{"formula": "Ta2MnS2Se4", "sg": "P3m1", "case": "spins alternating (10-10) planes", "xc": "r²SCAN+rVV10", "density of states within about 0.4 eV of the Fermi level [states/eV per atom]": 0.458, "largest spin moment on one atom [μB]": 3.269}
{"formula": "Al₁₂MoNb₂", "sg": "Cm", "case": "under uniaxial strain of +1% in the [010] direction", "xc": "TM", "density of states within about 0.4 eV of the Fermi level [states/eV per atom]": 0.450}